Simulation summary

gaseous Si(CH3)3(OH); ωB97X-D3(BJ); molecular dipole moment: 1.38 D
gaseous ScH(NEtMe)2, name: bis(ethylmethylamido)hydridoscandium; ωB97M-V without VV10//ωB97X-D3(BJ); molecular dipole moment: 1.91 D
gaseous Nb(OH)2Cl3; ωB97X-D3(BJ); molecular dipole moment: 0.98 D
gaseous Ru(OH)2F3; ωB97X-D3(BJ); molecular dipole moment: 2.70 D
gaseous W(SiHBrCl)Br4; ωB97X-D3(BJ); molecular dipole moment: 1.50 D
gaseous Ti(OH)3Br; ωB97X-D3(BJ); molecular dipole moment: 3.62 D
gaseous Ni((CH3)3CNH)Cl; ωB97X-D3(BJ); molecular dipole moment: 5.24 D
gaseous W(PH2)Cl4; ωB97X-D3(BJ); molecular dipole moment: 1.57 D
gaseous CrO(NH2NH)(OH)Cl2; ωB97X-D3(BJ) (remark: spin-contaminated; hybrids probably favor this open-shell state too much); molecular dipole moment: 7.43 D
gaseous NbH(CH3O)Cp(CO)3; ωB97X-D3(BJ); molecular dipole moment: 3.17 D
gaseous NbH2(C2H5)Cp2; ωB97X-D3(BJ); molecular dipole moment: 2.47 D
gaseous RhH(Me-amd)(SH)(CO), Me-amd: N,N'-dimethylacetamidinate; ωB97X-D3(BJ); molecular dipole moment: 4.71 D
gaseous SiCl(CH3)2(SCH3); ωB97X-D3(BJ); molecular dipole moment: 1.81 D
gaseous SiClF2CH3; ωB97X-D3(BJ); molecular dipole moment: 2.31 D
gaseous W(OH)4F2; ωB97X-D3(BJ); molecular dipole moment: 1.33 D
gaseous AsCl2(NiPr2), name: dichloro(diisopropylamino)arsine; ωB97M-V without VV10//ωB97X-D3(BJ); molecular dipole moment: 3.70 D
gaseous Sn(OH)2Cl2; ωB97X-D3(BJ); molecular dipole moment: 0.49 D
gaseous GeH2I2; ωB97X-D3(BJ); molecular dipole moment: 1.24 D
gaseous Al(hmds)2(C7H13N)H (C7H13N has SMILES C1CN2CCC1CC2), from the P-1 crystal, 2 f.u. per primitive cell, hypothetical, assumed isostructural with the Ga analogue; rev-vdW-DF2; molecular dipole moment: 5.83 D; harmonic wavenumber of the lowest-frequency vibrational mode: 37 cm^-1; average aluminum–nitrogen bond length: 1.931 Å
gaseous Ta(CH3O)4(CH3); ωB97X-D3(BJ); molecular dipole moment: 1.21 D
gaseous Al(CH3S)F2; ωB97X-D3(BJ); molecular dipole moment: 2.20 D
gaseous Pt(NH2NH)(CH3)(CO)2; ωB97X-D3(BJ); molecular dipole moment: 1.12 D
gaseous Pt(HCOO)(CH3)(CO)2; ωB97X-D3(BJ); molecular dipole moment: 2.38 D
gaseous IrH(Me-amd)(CH3)(CO), Me-amd: N,N'-dimethylacetamidinate; ωB97X-D3(BJ); molecular dipole moment: 4.44 D
gaseous In(CH3)2(PH2); ωB97X-D3(BJ); molecular dipole moment: 1.68 D
gaseous GaCp3, name: tris(cyclopentadienyl)gallium; ωB97M-V without VV10//ωB97X-D3(BJ); molecular dipole moment: 0.01 D
gaseous AgC6H14PSSe, the monomer of Ag4(C6H14PSSe)4 (C6H14PSSe has SMILES CC(C)P(=S)([Se-])C(C)C), of the crystal in space group P21/c, Z = 4 (primitive cell), ordered model of a disordered structure; rev-vdW-DF2; molecular dipole moment: 1.27 D
gaseous BMe2(acac), name: (acetylacetonato)dimethylborane; ωB97M-V without VV10//ωB97X-D3(BJ); molecular dipole moment: 4.66 D
gaseous Cu(nacnac)(NCMe), name: (acetonitrile)(N,N'-dimethyl-2,4-pentanediiminato)copper; ωB97M-V without VV10//ωB97X-D3(BJ); molecular dipole moment: 3.05 D
gaseous InC9H22NO2, the monomer of In2(C7H16NO2)2(Me)4 (C7H16NO2 has SMILES COCCNCC(C)(C)[O-]), from the P-1 crystal, 2 f.u. per primitive cell, hypothetical, assumed isostructural with the Al analogue; rev-vdW-DF2; molecular dipole moment: 4.87 D
gaseous V(SiCl3)Cl3; ωB97X-D3(BJ); molecular dipole moment: 1.27 D
gaseous Li2Pb2(OtBu)6, from the crystal with space group P21/c, 2 formula units per primitive cell; rev-vdW-DF2; molecular dipole moment: 0.00 D; average lead–oxygen bond length: 2.249 Å; average lithium–oxygen bond length: 1.991 Å; mean bridged Li–Li separation: 2.623 Å